According to r2SCAN + SOC, mobile holes (h⁺) in La2SnS5 in Pbam (remark: The undoped crystal's own electrons and holes change the coefficient by 10 μV/K or more up to 10¹⁸ per cm³ at 300 K, up to 10¹⁹ at 600 K and up to 10²⁰ at 900 K, and the second set's often at heavier doping and lower temperature too. Those values, of which some even have their sign reversed, hang on the gap, and on giving electrons and holes the same relaxation time. r2SCAN usually makes a gap too narrow. HSE06 gives these bands a gap of 0.60 eV) has a Seebeck coefficient at 600 K and a carrier concentration of 1e+18 cm⁻³ of -62 μV/K, a Seebeck coefficient at 600 K and a carrier concentration of 1e+19 cm⁻³ of 202 μV/K, a Seebeck coefficient at 600 K and a carrier concentration of 1e+20 cm⁻³ of 228 μV/K and a Seebeck coefficient at 600 K and a carrier concentration of 1e+21 cm⁻³ of 87 μV/K. According to r2SCAN + SOC, electron transport in In3AlP4 in P-43m has a Seebeck coefficient at 600 K and a carrier concentration of 1e+18 cm⁻³ of -343 μV/K, a Seebeck coefficient at 600 K and a carrier concentration of 1e+19 cm⁻³ of -166 μV/K and a Seebeck coefficient at 600 K and a carrier concentration of 1e+20 cm⁻³ of -110 μV/K.